First-principles data

SiO2 on strained Si0.75Ge0.25(001), lattice-matched in-plane to Si, Si dangling bond (backed by two Si and one Ge, a model of the Pb1 centre) near the interface, 1.0 Å into the Si0.75Ge0.25 from interface 1, total charge 0, reaction: Si• + NH3 → Si-NH2 + H by r2SCAN + harmonic transition-state theory (remark: one path at one site in one model; the bonds that change differ from those named; the released atom ends up bonded, not free; only H's modes are counted; no tunnelling; not checked against measurements) -> forward kinetic isotope effect, kH/kD, at 125 °C 5.2, forward kinetic isotope effect, kH/kD, at 400 °C 2.7
regular Hf–O bond near the HfO2/In-terminated InAs(001) interface, 3.2 Å into the amorphous HfO2 from interface 1, the upper cation-terminated (001) face of InAs against HfO2, total charge 0, reaction: among the atoms of Hf-O + H2, a step that breaks In-O, In-O, O-Hf, O-Hf, Hf-O and H-H and forms In-O, In-H, O-Hf, O-H, O-Hf, Hf-O and Hf-O by r2SCAN + harmonic transition-state theory (remark: one path at one site in one model; a more direct path may be much lower; only H's modes are counted; no tunnelling; not checked against measurements) -> forward kinetic isotope effect, kH/kD, at 125 °C 2.5, forward kinetic isotope effect, kH/kD, at 400 °C 2.1, kr,H/kr,D at 125 °C 2.8, kr,H/kr,D at 400 °C 2.1
silicon dangling bond backed by two Si and one Ge near the interface of SiO2 on Si0.5Ge0.5(001) biaxially strained to Si, 0.8 Å into the Si0.5Ge0.5 from interface 2, total charge +1, reaction: Si-H + H in a bond of the channel → bare Si + H2 by r2SCAN + harmonic transition-state theory (remark: one path at one site in one model; the reactants have a lower arrangement; only H's modes are counted; no tunnelling; the same calculation in HSE06 missed its lab check) -> forward kinetic isotope effect, kH/kD, at 125 °C 2.0, forward kinetic isotope effect, kH/kD, at 400 °C 1.7
an O vacancy near the interface of SiO2 on Si(001) (model 3), 0.9 Å into the Si from interface 1, total charge +1, reaction: Si-H-Si → Si-Si + H on a nearby anion by r2SCAN + harmonic transition-state theory (remark: one path at one site in one model; only H's modes are counted; no tunnelling; not checked against measurements) -> forward kinetic isotope effect, kH/kD, at 125 °C 1.7, forward kinetic isotope effect, kH/kD, at 400 °C 1.5, kr,H/kr,D at 125 °C 5.5, kr,H/kr,D at 400 °C 2.8
arsenic dangling bond with two Ga back-bond neighbors near the interface between Al2O3 and As-terminated GaAs(001), 0.7 Å into the GaAs from interface 1, the upper As-terminated (001) face of GaAs against Al2O3, total charge 0, reaction: among the atoms of As• + NH3, a step that breaks As-As, Al-N and N-H and forms As-N, As-H and Al-N by r2SCAN + harmonic transition-state theory (remark: one path at one site in one model; a more direct path may be much lower; only H's modes are counted; no tunnelling; not checked against measurements) -> forward kinetic isotope effect, kH/kD, at 125 °C 6.4, forward kinetic isotope effect, kH/kD, at 400 °C 3.0, kr,H/kr,D at 125 °C 2.3, kr,H/kr,D at 400 °C 1.8
O vacancy near the interface of monoclinic HfO2(001) on amorphous SiO2, 0.8 Å into the monoclinic HfO2 from interface 2, total charge +2, reaction: H in the O vacancy + H on a nearby anion → the vacancy + H2 by r2SCAN + harmonic transition-state theory (remark: one path at one site in one model; only H's modes are counted; no tunnelling; not checked against measurements) -> forward kinetic isotope effect, kH/kD, at 125 °C 2.6, forward kinetic isotope effect, kH/kD, at 400 °C 2.0
gallium dangling bond back-bonded to three nitrogen atoms near the interface of Si3N4 on polar Al0.25Ga0.75N faces, 0.6 Å into the Al0.25Ga0.75N from interface 1, the metal face, (0001), of Al0.25Ga0.75N against Si3N4, total charge 0, reaction: Ga-H → bare Ga + H on a nearby anion by r2SCAN + harmonic transition-state theory (remark: one path at one site in one model; a route with other bond changes is lower; only H's modes are counted; no tunnelling; not checked against measurements) -> forward kinetic isotope effect, kH/kD, at 125 °C 1.5, forward kinetic isotope effect, kH/kD, at 400 °C 1.4
a Si dangling bond (backed by two Si and one O) near the interface of HfSiO4 on Si(001), 0.7 Å into the Si from interface 1, the upper (001) face of Si against HfSiO4, total charge 0, reaction: Si-H + HF → Si-F + H2 by r2SCAN + harmonic transition-state theory (remark: one path at one site in one model; only H's modes are counted, with one too many at the saddle; no tunnelling; not checked against measurements) -> forward kinetic isotope effect, kH/kD, at 125 °C 1.4, forward kinetic isotope effect, kH/kD, at 400 °C 1.0, kr,H/kr,D at 125 °C 1.0, kr,H/kr,D at 400 °C 1.0